DFT results

At the r2SCAN meta-GGA level, the (0001) surface of Sc3S2 (R-3c) (11.7 Å film) shows a work function of 4.06 eV.
At the r²SCAN+rVV10 level, the (0001) surface of Sc4Pd2Al (R-3m) (22.0 Å film) shows a work function of 2.81 eV.
According to DFT (PBEsol), Br substituting for Te (6-fold site) in a sheet of GdTe3 (1 in 24) (remark: doubtful) has a work function of 4.84 eV.
At the HSE06 hybrid DFT level, an In-on-Bi substitution in a sheet of palladium bismuth selenide Pd5BiSe2 (1/4 substitution) (remark: doubtful) shows a work function of 5.11 eV.
At the HSE06 hybrid DFT level, the (001) face of hafnium niobium nitride Hf4NbN5 (I4/m) (thickness t = 9.0 Å) shows a work function of 2.09 eV.
At the r2SCAN meta-GGA level, the (11-20) face of Ca-Pd-Ag-Zn compound CaPdAgZn (R3m) (thickness t = 4.4 Å) (remark: doubtful) shows a work function of 3.96 eV.
According to DFT (PBEsol), the (100) surface of TaCo3 (I4/mmm) (5.4 Å film) has a work function of 4.59 eV.
According to HSE03, a neutral Ti-on-Zr antisite in a sheet of zirconium titanium telluride Zr2TiTe6 (27-site supercell) has a work function of 4.95 eV.
At the r2SCAN meta-GGA level, an As-on-Te substitution in a sheet of ordered HfS1.5Te0.5 (1/6 substitution) shows a work function of 5.60 eV.
According to SCAN+rVV10, the (001) face of Ca-Rh-Sn compound CaRhSn2 (Cmcm) (thickness t = 3.7 Å) has a work function of 4.37 eV.
At the HSE06 hybrid DFT level, the (10-10) face of Zr-Co-Ni-Al compound Zr3CoNi2Al3 (P-62m) (thickness t = 17.6 Å) shows a work function of 3.70 eV.
According to DFT (PBEsol), the (11-20) face of Ba-Au-Sn compound BaAuSn (P-6m2) (thickness t = 9.8 Å) has a work function of 3.48 eV.